Calculated properties

gaseous W(NH2)2, name: diamidotungsten by PBE0-D3(BJ)//ωB97X-D3(BJ) (remark: not checked against measurements; a ground state's spin is unsure) => IP_vert 7.42 eV, adiabatic ionization energy 6.47 eV, vertical electron affinity (VEA) 0.48 eV, EA_ad 0.54 eV